1. Ni-Ag-Ga compound Ni2AgGa2 (space group P-3m1), at the lattice parameters of Pt2AgGa2: PBEsol (remark: without LO-TO splitting) highest zone-center phonon frequency 171 cm⁻¹
2. ordered Mg0.75Hg0.25S (space group Cmmm), under +5.4% shear between [100] and [010]: PBEsol (remark: without LO-TO splitting) highest zone-center phonon frequency 320 cm⁻¹
3. LiIrS2 (space group P-3m1): PBEsol (remark: without LO-TO splitting) highest zone-center phonon frequency 352 cm⁻¹
4. MnAl2S2Se2 (space group P1): HSE06 (remark: without LO-TO splitting) highest zone-center phonon frequency 431 cm⁻¹
5. CaTa2O6 (space group P-31m): PBEsol (remark: without LO-TO splitting) highest zone-center phonon frequency 746 cm⁻¹
6. SrAu2 (space group Fd-3m): PBEsol (remark: without LO-TO splitting) highest zone-center phonon frequency 162 cm⁻¹
7. CrB-type GeY, -3.6% uniaxial deformation along [100], cell otherwise fixed: PBEsol (remark: without LO-TO splitting) highest zone-center phonon frequency 225 cm⁻¹
8. A15 Cr3Pt, under 1.5 GPa pressure: PET-MAD-S 1.6 (machine-learned potential) (remark: without LO-TO splitting) highest zone-center phonon frequency 235 cm⁻¹
9. chalcopyrite zinc tin antimonide, (110)-plane biaxial strain: +1.5%, cell clamped out of plane: SevenNet-0+D3(BJ) (machine-learned potential) (remark: without LO-TO splitting) highest zone-center phonon frequency 180 cm⁻¹
10. InGa4P5 (space group R3m): PET-OMat-S (machine-learned potential) (remark: without LO-TO splitting) highest zone-center phonon frequency 372 cm⁻¹
11. stannite-type Cu2HgSnTe4: PBEsol (remark: without LO-TO splitting) highest zone-center phonon frequency 185 cm⁻¹
12. GeSSe (space group P21/m): rev-vdW-DF2 (remark: without LO-TO splitting) highest zone-center phonon frequency 329 cm⁻¹